Computed values

r²SCAN+rVV10 predicts that EtOH adsorbed on amorphous HfO2 with 6.7 F per nm² (coverage 0.84 per nm², intact) (remark: not checked against measurements; one small patch, and a learned potential made the glass; the surface is metastable, as it has a lower form; a bond of the surface opens) has an E_slab+ads − E_slab − E_ads,free of -1.61 eV.
HSE06-D3//r²SCAN+rVV10 predicts that AlHMe2 adsorbed on α-quartz SiO2(0001) with 9.7 geminal silanols per nm² (0.70 intact molecules per nm²) (remark: the same calculation in r2SCAN+rVV10 missed its lab check; counts from the monomer, though the vapour can be largely dimers) has an E_slab+ads − E_slab − E_ads,free of -1.22 eV.
RPBE-D3//r²SCAN+rVV10 gives AlMe3 adsorbed on hydroxylated α-Al2O3(0001), with 5.1 terminal OH and 5.1 bridging OH per nm² (0.73 intact molecules per nm²) (remark: not checked against measurements; counts from the monomer, though the vapour can be largely dimers) an E_slab+ads − E_slab − E_ads,free of -1.19 eV.
r²SCAN+rVV10 predicts that acetic acid adsorbed on Si(100)-(2×1), with one NH2 and one H on each dimer, and every NH2 on the same side of the row (coverage 0.85 per nm², intact) (remark: not checked against measurements; at best metastable, as a reacted form is lower in r2SCAN+rVV10) has an E_slab+ads − E_slab − E_ads,free of -0.75 eV.
r²SCAN+rVV10 predicts that imidazole adsorbed on Ru(0001), with a full layer of H in fcc hollows (0.99 intact molecules per nm²) (remark: not checked against measurements) has an E_slab+ads − E_slab − E_ads,free of -0.53 eV.